We ran r2SCAN meta-GGA on the N_C defect (site 1 of 3) in C3 Nb2 Ta4 in P3m1 (on 1 of 12 sublattice sites) and found that its N(E) within ~0.4 eV of E_F is 0.303 states/eV per atom.
When Fe2 Hf3 Ni1 in P4/mmm is calculated with HSE12, the N(E) within ~0.4 eV of E_F is 0.408 states/eV per atom.
We ran HSE06 hybrid DFT on the B_C defect (next to 6 Nb) in Al2 C2 Nb3 W1 in P3m1 (on 1 of 8 sublattice sites) and found that its N(E) within ~0.4 eV of E_F is 0.286 states/eV per atom.
We ran LDA (VWN) on Ni4 Pd1 Ru1 in P4/mmm and found that its N(E) within ~0.4 eV of E_F is 1.699 states/eV per atom, its near-E_F spin polarization is -17.06 % and its highest spin moment of any atom is 0.410 μ_B.
When the Re_Al defect (site 2 of 3) in Al5 W1 in P6_322 (with 10% rhenium) is calculated with DFT (PBEsol), the N(E) within ~0.4 eV of E_F is 0.369 states/eV per atom.
When the V_As^{0} defect in As1 C1 Nb1 Zr1 in P-3m1 (supercell of 32 atoms) is calculated with optB88-vdW, the N(E) within ~0.4 eV of E_F is 0.324 states/eV per atom.
When Ni substituting for Hf in 1T-HfTe2 in P-3m1 (1 in 9) is calculated with HSEsol, the N(E) within ~0.4 eV of E_F is 0.225 states/eV per atom.
When the Al_Si defect (next to 6 Mo, 3 Si and 1 Ti) in Mo4 Si5 Ti2 in C2/c (on 1 of 20 sublattice sites) is calculated with r²SCAN+SOC, the N(E) within ~0.4 eV of E_F is 0.563 states/eV per atom.
We ran r2SCAN meta-GGA on the V_Ta^{0} defect in Ru1 Ta1 Ti1 W1 in P4mm (supercell of 32 atoms) and found that its N(E) within ~0.4 eV of E_F is 0.641 states/eV per atom.
We ran optB88-vdW on the Sn_Sb defect (site 1 of 3) in Ag1 Ba2 Sb4 Zn3 in C222 (on 1 of 12 sublattice sites) and found that its N(E) within ~0.4 eV of E_F is 0.255 states/eV per atom.
When Bi2 Sb1 Sr4 in I-42d is calculated with vdW-DF3-opt1, the N(E) within ~0.4 eV of E_F is 0.759 states/eV per atom.
When Mg3 Pt2 Zr1 in Pmc2_1 is calculated with r2SCAN meta-GGA, the N(E) within ~0.4 eV of E_F is 0.483 states/eV per atom.